Computed values

[rev-vdW-DF2//r2SCAN+rVV10] aminated (001) surface of monoclinic HfO2 with bridging NH2 and OH densities of 3.8 and 3.8 nm⁻², respectively, reaction O-H* + MoO2Cl2 → O-MoO2Cl* + HCl at a full inhibitor layer of aniline (bound by aniline + NH2* → C6H6N* + NH3; 3.8 per nm²), 1.06 nm² surface unit cell (remark: not checked against measurements; other bonds change too; the slab has a lower form): ΔE_rxn (separated reactants → separated products) = 0.47 eV
[transition-state theory on optB88-vdW//r2SCAN+rVV10] a-SiO2 with a surface OH coverage of 4.1 per nm², reaction O-H* + MoCl5 → O-MoCl4* + HCl at a full inhibitor layer of benzoic acid (bound by PhCOOH + OH* → C7H5O2* + H2O; 3.4 per nm²), less one molecule per cell,, 10 Pa gas pressure, 1.45 nm² cell (remark: not checked against measurements; one patch of a glass that a learned potential made; the slab has a lower form; with estimated vibrations): activation energy for reaction out of the adsorbed state from the Arrhenius equation at 400 °C = 1.77 eV, log10 of the forward rate constant from the adsorbed state (s⁻¹) at 400 °C = 0.0, common logarithm of the rate coefficient for the reverse process (per second) at 400 °C = 8.2, decadic logarithm of the reaction probability per incident molecule at 400 °C = -7.5
[transition-state theory on r2SCAN+rVV10] bare W(110), reaction [C4H9S]* + SiH(NMe2)3 → NMe2* + [C4H9S]SiH(NMe2)2 (SiH(NMe2)3 = tris(dimethylamino)silane) at a full inhibitor layer of butanethiol (bound by BuSH → C4H9S* + ½ H2; 6.1 per nm²), 1.48 nm² cell, gas at 10 Pa (remark: not checked against measurements; from a constrained structure, not a true saddle; with estimated vibrations): base-10 logarithm of the Arrhenius A factor for reaction from the adsorbed precursor state in s⁻¹ at 250 °C = 10.3, log10 of the forward rate constant from the adsorbed state (s⁻¹) at 250 °C = -84.3
[transition-state theory on r2SCAN+rVV10] TiN(111), with a full layer of O in the places of the next N, and H on one O in three, carrying the product of O-H* + MoO2Br2 → O-MoO2Br* + HBr, H2 adsorbed, 0.93 nm² cell (remark: not checked against measurements; the reference surface relaxed to a lower form): log10 of the pre-exponential factor for molecular desorption in s⁻¹ at 250 °C = 12.0, lg(k_des/s⁻¹), molecular desorption, T = 150 °C = 12.2, lg(k_des/s⁻¹), molecular desorption, T = 250 °C = 12.2, lg(k_des/s⁻¹), molecular desorption, T = 350 °C = 12.1, lg(k_des/s⁻¹), molecular desorption, T = 450 °C = 12.1
[transition-state theory on optB88-vdW//r2SCAN+rVV10] clean ruthenium (0001) surface, reaction Ru(acac)2(CO)2 → Ru(acac)2(CO)* + CO* (Ru(acac)2(CO)2 = bis(acetylacetonato)dicarbonylruthenium) at a full inhibitor layer of butanethiol (bound by BuSH → C4H9S* + ½ H2; 5.7 per nm²), 10 Pa gas pressure, 1.57 nm² cell (remark: not checked against measurements; a surface atom is drawn up, over an unknown barrier; from a constrained structure, not a true saddle; the final products' energy is unknown; with estimated vibrations): base-10 logarithm of the per-site net rate in s⁻¹ at 150 °C, assuming no competing reactions = -59.9, base-10 logarithm of the per-site net rate in s⁻¹ at 250 °C, assuming no competing reactions = -49.1, base-10 logarithm of the per-site net rate in s⁻¹ at 350 °C, assuming no competing reactions = -41.8
[r2SCAN+rVV10] clean copper (111) surface, reaction HfCp(OMe)3 → Hf(C5H5)(OMe)2* + OMe* (HfCp(OMe)3 = (cyclopentadienyl)trimethoxohafnium) at a full inhibitor layer of acetylacetone (enol) (bound by Hacac → C5H7O2* + ½ H2; 2.7 per nm²), 1.48 nm² surface unit cell (remark: not checked against measurements; a product has no bond to the surface, and might desorb; the inhibitors move aside, over an unknown barrier): reaction energy with the products still adsorbed, referenced to the separated reactants = -0.80 eV